Computed values

r2SCAN+rVV10 gives a neutral Si atom on Ga's site in clean GaAs(110) under −3.0% biaxial strain (1.27 nm² cell) a net Bader charge on the Si atom in the outermost atomic layer of 0.94 e, a second-layer Si Bader charge of 1.31 e, a Bader charge of Si in the third atomic layer of 1.35 e, a Bader atomic charge of Si in the fourth atomic layer from the surface of 1.41 e and a net Bader charge on the Si atom in the sixth atomic layer of 1.18 e.